Simulation summary

At the GGA-PBEsol level, the band of the bend of OH bonded to Ga and Hf (the higher in wavenumber of 2 such; one mode per cell) at the reacting site after the step O-HfCl3* + H2O → O-HfCl2(OH)* + HCl (earlier: HfCl4 binds at O-H and loses Cl as HCl) on amorphous InGaZnO4 with 6.9 OH per nm² (1.2 nm² cell) (remark: such values missed their lab check in r2SCAN+rVV10; one small patch, and a learned potential made the glass; other bonds also changed, which the equation doesn't show; the product may have lower forms) shows a harmonic frequency of 1032 cm⁻¹.
At the RPBE + defect scattering theory level, interstitial O next to a vacancy of Y in Al3Y [P63/mmc] (remark: not checked against measurements) shows an isotropic average of the dilute-limit defect resistivity per at.% of 61.5 μΩ cm per at.%.
At the TASK level, a near-interface V_O–S complex for SiO2 on polar-face 4H-SiC (0.9 Å into the amorphous SiO2 from interface 1, the Si face, (0001), of 4H-SiC against SiO2) (remark: one site in one model; one charge is only metastable; its rebonding leaves an atom further out short of a bond; the same calculation in HSE06 missed its lab check) shows an ε(+2/+1) − E_VBM, 4H-SiC of -0.95 eV.
At the r²SCAN level, substitutional W on an Ga site with added F near the amorphous HfO2/amorphous InGaZnO4 interface (6.1 Å into the amorphous InGaZnO4 from interface 1) (remark: one site in one model; includes a wider rearrangement of the stack; an unsure charge correction; not checked against measurements) shows an energy required to remove the F atom to a free atom, with the Fermi level at the VBM of amorphous InGaZnO4 of 1.82 eV, a fluorine binding energy (positive when bound, relative to the free atom) for a midgap Fermi level in amorphous InGaZnO4 of 2.57 eV and a detachment energy of fluorine as a free atom when the Fermi level lies at the conduction band edge of amorphous InGaZnO4 of 3.33 eV.
At the LAK ΔSCF on r²SCAN geometries level, an O atom (neighbours Ga at 1.88 Å (which has 4 O), Ga at 2.02 Å (5 O), In at 2.29 Å (5 O), In at 2.39 Å (6 O)) in a-In–Ga–Zn–O with cation ratio In:Ga:Zn = 3:2:1 (defect-free, quenched sample 4) (remark: not checked against measurements; a learned potential made the glass) shows a ΔBE(O 1s) relative to the O mean in the defect-free film of 0.36 eV.
At the r²SCAN level, a Cu interstitial in α-aluminum oxide [R-3c] (net spin 1 μB at charge 0 and 0 μB at charge -1, in a metastable form at charge 0) (remark: one charge is never the lowest (negative U); from an extrapolated curve; such values missed their lab check) shows an E_rel (q = -1, from the q = 0 geometry) of 1.76 eV.
At the r²SCAN+rVV10 level, the reaction TiCl4 → TiCl3* + Cl* (dissociative adsorption) on unpassivated Pd(111) surface (1.05 nm² cell) (remark: not checked against measurements; r2SCAN+rVV10's magnetism here may be an artefact) shows an adsorption energy of the reactant before it reacts (negative values mean binding) of -2.18 eV, an E(product) − E(separated reactants) of -2.26 eV and a reaction energy at the most stable site found, from separated reactants to product of -2.41 eV.
According to r²SCAN with a full core hole, an O atom (neighbours In at 2.03 Å (which has 5 O), In at 2.11 Å (5 O), In at 2.19 Å (4 O); 2.59 Å from the defect) at an O vacancy (charge +2; the missing O was bonded to 3 In; nearest metals In at 2.3 Å, In at 2.5 Å, In at 2.8 Å, In at 3.0 Å and In at 3.1 Å) in a-In–Ga–Zn–O with cation ratio In:Ga:Zn = 4:1:1 (1 eV broadening, energy scale calibrated to ZnO's measured peak) (remark: such values missed their lab check; a learned potential made the glass) has an oxygen K-edge XAS onset (0.25 Mb cross-section threshold) of 530.86 eV, an absorption-weighted mean photon energy ⟨E⟩ at the O K edge from 528 to 548 eV of 538.23 eV, an energy of the 1st of 3 peaks in the oxygen K-edge X-ray absorption spectrum of 532.5 eV, an O K-edge XAS peak position (peak 2 of 3) of 536.1 eV and a position of the 3rd of 3 oxygen K-edge X-ray absorption peaks of 545.9 eV.